Calculated properties

Calculations on the dissociation of an isolated GeOF2 molecule into GeOF and F⁻ upon capture of a free electron with ωB97M-V//ωB97X-D3(BJ) (remark: not checked against measurements) yield a thermodynamic threshold (T = 0 K) of 1.09 eV.
Calculations on the gas-phase dissociative electron attachment e⁻ + GeCl3(OAc) → GeCl3⁻ + OAc with ωB97M-V//ωB97X-D3(BJ) (remark: not checked against measurements) yield a thermodynamic threshold (T = 0 K) of -0.08 eV.
Calculations on the gas-phase dissociative ionization e⁻ + ZnMe2(thf) → ZnMe(thf)⁺ + CH3 + 2 e⁻ (thf: tetrahydrofuran) with ωB97M-V//ωB97X-D3(BJ) (remark: not checked against measurements) yield a thermodynamic threshold (T = 0 K) of 8.11 eV.
Calculations on ion-pair production in the gas phase (e + ClF2 → ClF⁺ + F⁻ + e) with r2SCAN-D4//ωB97X-D3(BJ) (remark: not checked against measurements) yield a thermodynamic threshold (T = 0 K) of 10.40 eV.
Calculations on the gas-phase dissociative electron attachment e⁻ + In(NMe2)2 → In(NMe2)⁻ + NMe2 with ωB97M-V//ωB97X-D3(BJ) (remark: not checked against measurements) yield a thermodynamic threshold (T = 0 K) of 0.47 eV.
Calculations on the gas-phase ion-pair formation e⁻ + SnCl3(NMe2) → SnCl3⁻ + NMe2⁺ + e⁻ with PBE0-D3(BJ)//ωB97X-D3(BJ) (remark: not checked against measurements; a ground state's spin is unsure; the ion is taken intact, though it has a lower isomer) yield a thermodynamic threshold (T = 0 K) of 7.02 eV.
Calculations on the process MoSF3(g) + e⁻ → MoF3(g) + S⁺(g) + 2e⁻ with ωB97M-V//ωB97X-D3(BJ) (remark: not checked against measurements) yield a thermodynamic threshold (T = 0 K) of 14.01 eV.
Calculations on the gas-phase electron-impact dissociative ionization e + WOCl4(OH2) → WCl4(OH2)⁺ + O + 2e with ωB97M-V//ωB97X-D3(BJ) (remark: not checked against measurements) yield a thermodynamic threshold (T = 0 K) of 13.55 eV.
Calculations on gas-phase negative ion formation via e⁻ + MgBr(OH) → Mg(OH)⁻ + Br with PBE0-D3(BJ)//ωB97X-D3(BJ) (remark: not checked against measurements) yield a thermodynamic threshold (T = 0 K) of 2.97 eV.
With CCSD(T)//ωB97X-D3(BJ), we obtain for the gas-phase dissociative ionization e⁻ + SiMe(OMe)2 → Si(OMe)2 + CH3⁺ + 2 e⁻ (remark: not checked against measurements) a thermodynamic threshold (T = 0 K) of 11.46 eV.
With r2SCAN-D4//ωB97X-D3(BJ), we obtain for gas-phase negative ion formation via e⁻ + SnF(NH2)2 → Sn(NH2)2⁻ + F (remark: not checked against measurements) a thermodynamic threshold (T = 0 K) of 3.17 eV.
With r2SCAN-D4//ωB97X-D3(BJ), we obtain for the process RuCl2(CO)(g) + e⁻ → RuCl(CO)(g) + Cl⁺(g) + 2e⁻ (remark: not checked against measurements; a ground state's spin is unsure) a thermodynamic threshold (T = 0 K) of 16.68 eV.
Calculations on the gas-phase dissociative electron attachment e⁻ + Ti(C5Me5) → Ti + C5Me5⁻ with r2SCAN-D4//ωB97X-D3(BJ) (remark: not checked against measurements; a ground state's spin is unsure) yield a thermodynamic threshold (T = 0 K) of 2.67 eV.
Calculations on the process SiH3(NC4H8)(g) + e⁻ → SiH2(NC4H8)(g) + H⁺(g) + 2e⁻ (ligand: pyrrolidino) with B2GP-PLYP-D3(BJ)//ωB97X-D3(BJ) (remark: not checked against measurements) yield a thermodynamic threshold (T = 0 K) of 17.26 eV.
With PBE0-D3(BJ)//ωB97X-D3(BJ), we obtain for the gas-phase dissociative ionization e⁻ + CoCp(CO) → Co(CO)⁺ + Cp + 2 e⁻ (remark: not checked against measurements) a thermodynamic threshold (T = 0 K) of 10.63 eV.
With B2GP-PLYP-D3(BJ)//ωB97X-D3(BJ), we obtain for the gas-phase ion-pair formation e⁻ + Ta(O)H(OiPr)2 → TaH(OiPr)2⁺ + O⁻ + e⁻ (remark: not checked against measurements) a thermodynamic threshold (T = 0 K) of 13.00 eV.
Calculations on gas-phase negative ion formation via e⁻ + PH2F → PHF⁻ + H with ωB97M-V//ωB97X-D3(BJ) (remark: not checked against measurements) yield a thermodynamic threshold (T = 0 K) of 2.28 eV.
Calculations on the gas-phase dissociative electron attachment e⁻ + GeMe(OMe)2 → Ge(OMe)2 + CH3⁻ with B2GP-PLYP-D3(BJ)//ωB97X-D3(BJ) (remark: not checked against measurements) yield a thermodynamic threshold (T = 0 K) of 0.97 eV.
Calculations on the gas-phase ion-pair formation e⁻ + SbFCl2 → SbFCl⁺ + Cl⁻ + e⁻ with r2SCAN-D4//ωB97X-D3(BJ) (remark: not checked against measurements) yield a thermodynamic threshold (T = 0 K) of 8.44 eV.
Calculations on gas-phase negative ion formation via e⁻ + YHCl2 → YCl2⁻ + H with PBE0-D3(BJ)//ωB97X-D3(BJ) (remark: not checked against measurements) yield a thermodynamic threshold (T = 0 K) of 1.50 eV.
Calculations on the gas-phase dissociative electron attachment e⁻ + Hf(CH2tBu)Cl3 → Hf(CH2tBu)Cl2⁻ + Cl with ωB97M-V//ωB97X-D3(BJ) (remark: not checked against measurements) yield a thermodynamic threshold (T = 0 K) of 4.35 eV.
With PBE0-D3(BJ)//ωB97X-D3(BJ), we obtain for the gas-phase electron-impact dissociative ionization e + LaCl3(PH3) → LaCl2(PH3)⁺ + Cl + 2e (remark: not checked against measurements) a thermodynamic threshold (T = 0 K) of 10.71 eV.
Calculations on the gas-phase dissociative ionization e⁻ + TiO(OH) → TiO + OH⁺ + 2 e⁻ with r2SCAN-D4//ωB97X-D3(BJ) (remark: not checked against measurements) yield a thermodynamic threshold (T = 0 K) of 17.53 eV.
With r2SCAN-D4//ωB97X-D3(BJ), we obtain for the reaction B(SH)(g) + e⁻ → B(g) + SH⁺(g) + 2e⁻ (remark: not checked against measurements) a thermodynamic threshold (T = 0 K) of 14.44 eV.
With r2SCAN-D4//ωB97X-D3(BJ), we obtain for the gas-phase dissociative electron attachment e⁻ + SnMe3Et → SnMe2Et⁻ + CH3 (remark: not checked against measurements) a thermodynamic threshold (T = 0 K) of 1.15 eV.
Calculations on the gas-phase dissociative electron attachment e⁻ + SnMe2(NH2)2 → SnMe(NH2)2 + CH3⁻ with PBE0-D3(BJ)//ωB97X-D3(BJ) (remark: not checked against measurements) yield a thermodynamic threshold (T = 0 K) of 2.79 eV.
With r2SCAN-D4//ωB97X-D3(BJ), we obtain for the gas-phase dissociative electron attachment e⁻ + PHMe → PMe⁻ + H (remark: not checked against measurements) a thermodynamic threshold (T = 0 K) of 2.60 eV.
Calculations on the gas-phase ion-pair formation e⁻ + Hnacnac → nacnac⁺ (rearranged) + H⁻ + e⁻ (parent molecule: N,N'-dimethyl-2,4-pentanediimine (enamine), nacnac: the neutral radical of the N,N'-dimethyl-2,4-pentanediiminato ligand) with PBE0-D3(BJ)//ωB97X-D3(BJ) (remark: not checked against measurements) yield a thermodynamic threshold (T = 0 K) of 7.55 eV.
With B2GP-PLYP-D3(BJ)//ωB97X-D3(BJ), we obtain for the dissociation of an isolated SeH(NH2) molecule into Se(NH2) and H⁻ upon capture of a free electron (remark: not checked against measurements) a thermodynamic threshold (T = 0 K) of 2.19 eV.
With ωB97M-V//ωB97X-D3(BJ), we obtain for the dissociation of an isolated InF(OH) molecule into In(OH) and F⁻ upon capture of a free electron (remark: not checked against measurements) a thermodynamic threshold (T = 0 K) of -0.49 eV.
With PBE0-D3(BJ)//ωB97X-D3(BJ), we obtain for the gas-phase dissociative ionization e⁻ + ZnMe(NC4H8) → Zn(NC4H8) + CH3⁺ + 2 e⁻ (ligand: pyrrolidino) (remark: not checked against measurements) a thermodynamic threshold (T = 0 K) of 13.11 eV.
Calculations on the gas-phase ion-pair formation e⁻ + AlMe2(iPr) → AlMe2⁺ + iPr⁻ + e⁻ with PBE0-D3(BJ)//ωB97X-D3(BJ) (remark: not checked against measurements) yield a thermodynamic threshold (T = 0 K) of 9.46 eV.